First-principles data

formula  space group  case  theory  valence band maximum below the vacuum level [eV]
S2 Se2 Te1 Zn5 (010)  Imm2, #44  thickness t = 6.0 Å  DFT-PBEsol  5.21